formula  space group  theory  lattice constant a [angstrom]  lattice parameter b [angstrom]  c-axis length [angstrom]  ρ [g/cm³]  average distance from each atom to its closest neighbor [angstrom]  angle β between the conventional lattice vectors a and c [degrees]
Al4Ga2PAs5  Cm, #8  GGA-PBEsol  14.79  3.981  9.498  4.031  2.425  105.8